Formula & Symmetry & Functional & Lightness (L*) & a* & b* value & Chroma in the CIE L*a*b* colour space \\
\hline
RuRh$_{5}$Ga$_{6}$ & Immm, #71 & r2SCAN & 75 & -3 & 3 & 4 \\
C15 LuRh$_{2}$ & Fd$\bar{3}$m, #227 & r2SCAN & 83 & 3 & 3 & 4 \\
Mo$_{3}$S$_{3}$Br & R$\bar{3}$, #148 & r2SCAN & 69 & 2 & -2 & 3 \\
Ag$_{3}$ZnGa$_{2}$ & Pmmn, #59 & r2SCAN & 90 & 1 & 2 & 2 \\